{"formula": "Si3Ge5", "sg": "Cm, monoclinic", "xc": "BLYP", "energy of mixing from Si and Ge in the P63/mmc structure [meV/atom]": 31.84}